formula & symmetry & system & measured & method & remark & result \\
\hline
BiSbTe3 & - & sheet, two layers, parallel, Te over Te & - & r2SCAN+D4 & doubtful & electron affinity 4.11 eV \\
tetragonal BaO2 & I4/mmm & - & formation enthalpy = -634.3 kJ/mol (single crystal, 298 K) & SevenNet-0 (machine-learned potential) & - & energy of formation -1.91 eV per atom \\
CdBr$_2$ & - & 2D sheet & - & GLLB-SC & - & theoretical band gap 5.48 eV \\
Cs2CdPbBr6 & P4/mmm & 1 + 1 superlattice & - & PBEsol+D3 & - & volume 35.5 Å³ per atom \\
orthorhombic Ti$_2$NbVSi$_3$Pd & Pmm2, No. 25 & m/n superlattice, m = 1, n = 1 & - & PBEsol & - & density of states within about 0.4 eV of the Fermi level 0.676 states/eV per atom \\
orthorhombic Pd$_2$SiGe & Pmc2$_1$, No. 26 & m/n superlattice, m = 1, n = 1 & - & LAK & - & density of states within about 0.4 eV of the Fermi level 0.258 states/eV per atom \\
GeBi$_2$SeTe$_3$ & - & 2D sheet & - & rVV10 & - & energy of formation -0.12 eV per atom \\
tetragonal NbAs & I4$_1$md, No. 109 & - & - & PBEsol & - & energy of formation -0.75 eV per atom \\
cubic ScNbRu$_2$ & Fm$\bar{3}$m, No. 225 & - & - & SevenNet-l3i5 (machine-learned potential) & - & volume 16.2 Å³ per atom \\
orthorhombic TaVCo$_6$ & Cmme, No. 67 & m/n superlattice, m = 2, n = 2 & - & PBEsol & - & theoretical band gap 0.00 eV \\
rhombohedral B$_4$AsPSb$_2$ & R3m, No. 160 & m/n superlattice, m = 1, n = 1 & - & HSE06 & - & theoretical band gap 1.11 eV \\
In4AsPSb2 & Pm & 1 + 1 superlattice & - & PBEsol & - & energy of formation -0.09 eV per atom \\
monoclinic CaBrCl & P2/m, No. 10 & m/n superlattice, m = 1, n = 1 & - & PBEsol & - & volume 30.1 Å³ per atom \\
orthorhombic KTlOSe & Pmm2, No. 25 & - & - & LAK & - & density of states within about 0.4 eV of the Fermi level 0.170 states/eV per atom \\
trigonal Ge$_2$NbSiC$_2$Sn$_2$ & P3m1, No. 156 & m/n superlattice, m = 1, n = 1 & - & PET-MAD-S 1.6 (machine-learned potential) & - & shear modulus (Hill average) 39.33 GPa; Young's modulus (Hill average) 103.2 GPa; elastic constant C11 137.2 GPa; elastic constant C12 42.82 GPa; elastic constant C13 75.46 GPa; elastic constant C33 191.7 GPa \\
MnFeCo2 & Immm & - & - & WC & - & density of states within about 0.4 eV of the Fermi level 1.165 states/eV per atom; spin polarisation near the Fermi level -7.39 %; largest spin moment on one atom 2.569 μB \\